| compound | space group | observed | theory | result |
|---|---|---|---|---|
| CaLaMnTiO6 | Pc | - | r²SCAN+U | zz component of the Ca electric-field-gradient tensor in its principal axis system -2.18 ×10²¹ V/m²; Ca-site field-gradient asymmetry parameter 0.51; Ca quadrupolar coupling constant CQ (absolute value) 2.15 MHz; maximum calcium nuclear quadrupole resonance (NQR) frequency 0.448 MHz; zz component of the La electric-field-gradient tensor in its principal axis system -11.2 ×10²¹ V/m²; La-site field-gradient asymmetry parameter 0.81 |
| Mn3Ni12Sb | P4/mmm | - | DFT (r2SCAN) | mean atoms-in-molecules (AIM) basin volume for Mn 10.1 Å3; mean atoms-in-molecules (AIM) basin volume for Ni 11.5 Å3; mean atoms-in-molecules (AIM) basin volume for Sb 15.8 Å3 |
| silver nickel iridium fluoride (AgNiIrF₆) | P3̄1c, No. 163 | - | hybrid DFT (HSE06) | largest sphere-integrated Ni moment magnitude 1.76 Bohr magnetons |
| Y₃Fe₅O₁₂ garnet | - | saturation moment per atom = 0.251 μB (garnet) | r²SCAN+U | magnetization M 0.25 μB per atom |
| LiV₃O(PO₄)₃ | P2₁/m, No. 11 | - | r²SCAN+U | zz component of the Li electric-field-gradient tensor in its principal axis system -0.062 ×10²¹ V/m²; Li-site field-gradient asymmetry parameter 0.09; Li quadrupolar coupling constant CQ (absolute value) 0.060 MHz; maximum lithium nuclear quadrupole resonance (NQR) frequency 0.030 MHz |
| intermetallic LaAu₄Al₄ | P4₂/nmc, No. 137 | - | DFT (r2SCAN) | free-carrier plasma energy without interband screening 4.45 eV; minimum principal-axis bare plasma energy ħω_p,min 3.52 eV; lowest plasmon energy 12.62 eV; negative of the ratio of the real to the imaginary part of the permittivity at 633 nm 0.26; fraction of incident sunlight absorbed by an opaque specimen 36 %; light transmittance τv of a 10 nm layer 22 % |
| LaPd8Pt4 | I4/mmm | - | DFT (r2SCAN) | real part of the dielectric function at 633 nm -7.5; imaginary part of the relative permittivity at 633 nm 19 |
| tantalum molybdenum sulfide (TaMoS₄) | Pm, No. 6 | - | r²SCAN+rVV10 | elastic modulus c11 221 GPa; elastic modulus c12 53.7 GPa; elastic modulus c13 8.8 GPa; elastic modulus c22 225 GPa; elastic modulus c23 8.7 GPa; elastic modulus c33 51.2 GPa |
| lanthanum gallium silicide (La₃GaSi) | P2₁/m, No. 11 | - | DFT (r2SCAN) | R at λ = 450 nm 55 %; R at λ = 550 nm 53 %; R at λ = 633 nm 55 %; R at λ = 650 nm 56 % |
| FeCo | P4mm | - | DFT (r2SCAN) | lightness in the CIE L*a*b* color space 76; CIELAB red-green coordinate a* 3; CIELAB yellow-blue coordinate b* 1; chroma (C*ab) 3 |
| lanthanum yttrium phosphide (LaY₃P₄) | Cmmm, No. 65 | - | DFT (r2SCAN) | fraction of incident sunlight absorbed by an opaque specimen 64 %; light transmittance τv of a 10 nm layer 44 %; hyperbolic bandwidth 0.00 eV; mean imaginary dielectric constant ε₂ due to interband transitions at wavelengths of 800 to 2500 nm 7.6 |
| rubidium chromium tin telluride (RbCrSnTe₃) | P2₁/m, No. 11 | - | r²SCAN+rVV10 | T_Curie 83 K; molecular-field ordering temperature 381 K; Curie–Weiss temperature 381 K; magnon bandwidth 101 meV |
| PdTeO₄ | Pbcn, No. 60 | - | DFT (r2SCAN) | number of electrons in occupied 4d states per Pd atom 8.4; VBM-referenced center of mass of the occupied Pd 4d partial DOS -2.49 eV; number of electrons in occupied 5s states per Te atom 0.8; VBM-referenced center of mass of the occupied Te 5s partial DOS -11.12 eV; number of electrons in occupied 5p states per Te atom 1.3; VBM-referenced center of mass of the occupied Te 5p partial DOS -7.21 eV |
| Cs₃As₂Br₉ | P3̄m1, No. 164 | - | r²SCAN+rVV10 shifted to the HSE06 gap | ordinary refractive index at 589 nm 2.47; refractive index at 589 nm for light polarized along c 2.50 |
| silver iron tin selenide (Ag₂FeSnSe₄) | Pmn2₁, No. 31 | - | r²SCAN+rVV10 | number of electrons in occupied 5p states per Sn atom 2.0; number of electrons in occupied 4p states per Se atom 4.7; VBM-referenced center of mass of the occupied Se 4p partial DOS -3.38 eV |
| copper magnesium manganese oxide (CuMg₃₀MnO₃₂) | P4/mmm, No. 123 | - | r²SCAN+U | mh (∥ ab) 24 m_e |